* In4AsN2P [Cm, No. 8]: SCAN (remark: doubtful: it includes the strain energy of another functional's geometry) In4N3P–In4As3P mixing energy (Cm endmembers as reference) 93.46 meV atom⁻¹